Simulation summary

Crystal & System & Theory & Remark & Spin-up minus spin-down s-electron count in the atomic PAW sphere [electrons] & Atomic p spin population (PAW sphere) [electrons] & on-site d spin population (PAW sphere) [electrons] \\
\hline
amorphous InGaZnO4 (cooled at 3 K/ps) & In atom (neighbours O at 2.05, 2.07, 2.18, 2.29 and 2.31 Å; nearest metal Ga at 3.11 Å; 2.08 Å from the defect) at an O vacancy holding one H (charge 0; as H on metal; the missing O was bonded to 1 In, 1 Ga and 2 Zn; nearest metals Ga at 2.0 Å, In at 2.1 Å, Zn at 2.1 Å, Ga at 2.9 Å and Zn at 3.3 Å) & LAK on r2SCAN geometries & a learned potential made the glass; this form is never the stable one in HSE06 & 0.021 & 0.030 & 0.016 \\